DFT (r2SCAN) run on Sn₁₃Rh₄U₃ (#223) finished: Bader volume averaged over U sites = 23.1 Å^3, Bader volume averaged over Rh sites = 20.3 Å^3, Bader volume averaged over Sn sites = 23.6 Å^3
DFT (r2SCAN) run on GaMnDy (#189) finished: Bader volume averaged over Dy sites = 18.0 Å^3, Bader volume averaged over Mn sites = 18.1 Å^3, Bader volume averaged over Ga sites = 25.0 Å^3
DFT (r2SCAN) run on Ru₂ScY₂ (#71) finished: Bader volume averaged over Y sites = 16.7 Å^3, Bader volume averaged over Sc sites = 13.0 Å^3, Bader volume averaged over Ru sites = 30.5 Å^3
DFT (r2SCAN) run on Pt₅VGe (#123) finished: Bader volume averaged over V sites = 9.2 Å^3, Bader volume averaged over Pt sites = 17.7 Å^3, Bader volume averaged over Ge sites = 11.2 Å^3
DFT (r2SCAN) run on PdCo₃Hf₈ (#21) finished: Bader volume averaged over Hf sites = 17.7 Å^3, Bader volume averaged over Co sites = 19.1 Å^3, Bader volume averaged over Pd sites = 22.5 Å^3
DFT (r2SCAN) run on AlBa₂O₃F (#129) finished: Bader volume averaged over Ba sites = 22.4 Å^3, Bader volume averaged over Al sites = 3.7 Å^3, Bader volume averaged over O sites = 13.9 Å^3, Bader volume averaged over F sites = 15.6 Å^3
r²SCAN+rVV10 run on LaCsSeS (#160) finished: Bader volume averaged over Cs sites = 38.5 Å^3, Bader volume averaged over La sites = 22.2 Å^3, Bader volume averaged over Se sites = 39.5 Å^3, Bader volume averaged over S sites = 35.8 Å^3
r²SCAN+rVV10 run on C₆H₄N₆O₈Pb₃ (#15) finished: Bader volume averaged over Pb sites = 22.9 Å^3, Bader volume averaged over C sites = 3.8 Å^3, Bader volume averaged over O sites = 15.0 Å^3, Bader volume averaged over N sites = 12.8 Å^3, Bader volume averaged over H sites = 2.2 Å^3
DFT (r2SCAN) run on In₁₁Mg₁₈ (#8) finished: Bader volume averaged over Mg sites = 11.1 Å^3, Bader volume averaged over In sites = 42.1 Å^3
DFT (r2SCAN) run on Bi₃Rh₂Mg₈ (#65) finished: Bader volume averaged over Mg sites = 8.2 Å^3, Bader volume averaged over Rh sites = 49.7 Å^3, Bader volume averaged over Bi sites = 44.8 Å^3
DFT (r2SCAN) run on CuNiFeGe₂ (#51) finished: Bader volume averaged over Fe sites = 11.1 Å^3, Bader volume averaged over Ni sites = 11.1 Å^3, Bader volume averaged over Cu sites = 11.8 Å^3, Bader volume averaged over Ge sites = 15.8 Å^3
DFT (r2SCAN) run on GaCo₃Ge₂ (#191) finished: Bader volume averaged over Co sites = 11.7 Å^3, Bader volume averaged over Ga sites = 16.3 Å^3, Bader volume averaged over Ge sites = 15.5 Å^3
DFT (r2SCAN) run on In2BP3O12 (P63/m) finished: Bader volume averaged over In sites = 11.6 Å^3, Bader volume averaged over B sites = 1.7 Å^3, Bader volume averaged over P sites = 2.8 Å^3, Bader volume averaged over O sites = 16.2 Å^3
r²SCAN+rVV10 run on InScZnSe₃ (#11) finished: Bader volume averaged over Zn sites = 13.3 Å^3, Bader volume averaged over Sc sites = 10.8 Å^3, Bader volume averaged over In sites = 29.8 Å^3, Bader volume averaged over Se sites = 32.1 Å^3
r²SCAN+rVV10 run on ScZnTe (#166) finished: Bader volume averaged over Zn sites = 19.2 Å^3, Bader volume averaged over Sc sites = 12.0 Å^3, Bader volume averaged over Te sites = 45.3 Å^3
DFT (r2SCAN) run on Au4GeP10 (R3m) finished: Bader volume averaged over Au sites = 22.4 Å^3, Bader volume averaged over Ge sites = 16.9 Å^3, Bader volume averaged over P sites = 17.9 Å^3
DFT (r2SCAN) run on ScTiP (P4/nmm) finished: Bader volume averaged over Sc sites = 11.8 Å^3, Bader volume averaged over Ti sites = 12.6 Å^3, Bader volume averaged over P sites = 25.5 Å^3
DFT (r2SCAN) run on Li2MnGeSe4 (Pc) finished: Bader volume averaged over Li sites = 3.9 Å^3, Bader volume averaged over Mn sites = 15.6 Å^3, Bader volume averaged over Ge sites = 15.7 Å^3, Bader volume averaged over Se sites = 38.6 Å^3
DFT (r2SCAN) run on NpCa₂NaO₆ (#146) finished: Bader volume averaged over Na sites = 8.3 Å^3, Bader volume averaged over Ca sites = 12.5 Å^3, Bader volume averaged over Np sites = 13.3 Å^3, Bader volume averaged over O sites = 16.3 Å^3
DFT (r2SCAN) run on Hg₂Na₃F₈ (#12) finished: Bader volume averaged over Na sites = 8.1 Å^3, Bader volume averaged over Hg sites = 17.0 Å^3, Bader volume averaged over F sites = 15.7 Å^3
DFT (r2SCAN) run on SnHfRu₂ (#123) finished: Bader volume averaged over Ru sites = 18.6 Å^3, Bader volume averaged over Hf sites = 12.4 Å^3, Bader volume averaged over Sn sites = 16.2 Å^3
r²SCAN+rVV10 run on SbI2Cl (Imm2) finished: Bader volume averaged over Sb sites = 22.7 Å^3, Bader volume averaged over I sites = 47.9 Å^3, Bader volume averaged over Cl sites = 34.7 Å^3
DFT (r2SCAN) run on Al₅Ni (#123) finished: Bader volume averaged over Ni sites = 19.0 Å^3, Bader volume averaged over Al sites = 13.7 Å^3
r²SCAN+rVV10 run on MnBeTlTe₃ (#63) finished: Bader volume averaged over Tl sites = 29.5 Å^3, Bader volume averaged over Be sites = 3.1 Å^3, Bader volume averaged over Mn sites = 13.0 Å^3, Bader volume averaged over Te sites = 38.2 Å^3